DFT results

[r2SCAN+rVV10] TiTa2Se4S2 in P3m1: plasma frequency ω_p = 1.64 eV, rms Fermi velocity ⟨v_F²⟩^(1/2) = 2.45 ×10⁵ m/s, product of resistivity and mean free path = 49.1 ×10⁻¹⁶ Ω m², minimum unscreened plasma frequency = 0.82 eV, maximum plasma energy ħω_p = 1.92 eV, figure of merit ρλ along the optimal transport axis = 36.4 ×10⁻¹⁶ Ω m²